According to BLYP, the (10-10) surface of MoN (P63/mmc) (9.8 Å film) has an electronic DOS in a window of about ±0.2 eV centered on the Fermi energy of 0.513 states/eV per atom.
According to GGA-PBEsol, HfZrTi6Si8 (Cmmm) has an E<sub>f</sub> of -0.59 eV/atom.
At the HSEsol level, a neutral S-on-Ag antisite in AgCuS (Cmcm) (24-atom cell) shows a calculated energy gap between occupied and unoccupied states of 0.000 eV.
At the DFT-LDA level, C substituting for N in Na2NBr (P-6m2) (1 in 8) shows an electronic DOS in a window of about ±0.4 eV centered on the Fermi energy of 0.266 states/eV per atom.
According to GGA-PBEsol, the vacancy-ordered double perovskite cesium hafnium chloride(111) surface (11.9 Å film) has an E<sub>vac</sub> − E<sub>VBM</sub> of 6.83 eV.
According to GGA-PBEsol, a neutral S-on-Se antisite in Cd1 S1 Se1 Zn1 (Pmc2<sub>1</sub>) (32-atom cell, from the pure elements) has an E<sub>form</sub> of -0.23 eV.
According to GGA-PBE, the (0001) surface of alpha-quartz SiO2 (P3221) (7.4 Å film) has a CBM depth below vacuum of 4.87 eV. Experiment gives SiO2 (amorphous) an electron affinity of 0.9 eV (300 K, approximate).
According to r2SCAN+rVV10, a two-dimensional (2D) nanosheet of lanthanum oxyiodide (P4/nmm) (2 layers) has a CBM depth below vacuum of 2.99 eV.